Simulation summary

HgAt2 (P42/nmc) was studied in PET-MAD-S 1.6+D3(BJ) (machine-learned potential), where its bulk modulus B equals 17 GPa.
Within GGA-PBEsol, VMoPtNi intermetallic (Pmmm, No. 47) is found to have a bulk modulus B of 265 GPa.